With r2SCAN, we obtain for a Ga atom (bonded to 4 O; 3.48 Å from the defect) at interstitial H (charge -1; as a hydroxyl; nearest metals Ga at 2.3 Å, In at 2.6 Å, Zn at 3.0 Å, Ga at 3.1 Å and In at 3.1 Å) in a-InGaZnO₄ (low density, 4.75 g/cc) (remark: not checked against measurements; a learned potential made the glass; metals trap two of the electrons, and in HSE06 such forms are almost never as stable as charge +1; without the cell's charged background, about 0.2 eV higher per unit of positive charge; with the core hole its sign may differ) an initial-state Ga 1s binding-energy shift (relative to its element's mean in the defect-free film) of 0.05 eV and an initial-state Ga 1s binding-energy shift (relative to the same atom without the defect) of -0.15 eV.